Crystal	Case	Theory	Remark	Anion vertical detachment energy (the anion is rearranged) [eV]
gaseous Ru(CO)3(NCMe)	name: (acetonitrile)tricarbonylruthenium	PBE0-D3(BJ)//ωB97X-D3(BJ)	not checked against measurements	1.94